DFT results

Mn2FePdNi2 (space group P4mm), (110) slab, d_slab = 7.7 Å; r2SCAN; calculated energy band gap: 0.00 eV
SrSnS2 (space group Pmn21), (100) surface, 8.3 Å film; HISS; calculated energy band gap: 2.11 eV
thortveitite-type Sc2Ge2O7 (space group C2/m), (110) surface, 15.4 Å film; r2SCAN; calculated energy band gap: 4.76 eV
Mg4IrCu2 (space group R-3m), (0001) surface, 7.0 Å film; HSE06; calculated energy band gap: 0.00 eV
barium iridium trioxide (space group P6_3mc), (10-10) slab, d_slab = 9.9 Å; HSE06; calculated energy band gap: 0.00 eV; vs observed: bulk BaIrO3 (9R, C2/m): optical gap = 0.15 eV (single crystal, approximate, gap opening below the 180 K magnetic transition)
double perovskite calcium magnesium tungstate, (010) slab, d_slab = 8.3 Å; GAM; calculated energy band gap: 2.23 eV
CsVS3, (100)-cut slab, film thickness ~10 Å, plane indexed on the ordered lattice; HSE06; calculated energy band gap: 0.23 eV
TiNb (space group Pm-3m); OFR2; calculated energy band gap: 0.00 eV
Ca6HfO8 (space group Fm-3m); DD-RSH-CAM; calculated energy band gap: 7.66 eV
Ir2Rh7 (space group P-31m), (11-20) surface, 7.0 Å film; HSE06; calculated energy band gap: 0.00 eV
TiSnS4 (space group P2_1/c), (001) slab, d_slab = 9.1 Å; HISS; calculated energy band gap: 1.10 eV
BaMnPtO6 (space group P312), (11-20) slab, d_slab = 7.7 Å; HISS (remark: doubtful: the run may have ended in a false, metastable or unconverged electronic or spin state); calculated energy band gap: 0.41 eV